Computed values

trigonal Hf₂ZrNb₃N₆ (P3m1, No. 156), -1% (0001) biaxial strain by LDA => volume 10.7 Å³ per atom
rhombohedral ordered HgS₀.₅Te₀.₅ (R3m, No. 160), +0.75% axial strain in the [112̄0] direction by optB88-vdW => volume 32.3 Å³ per atom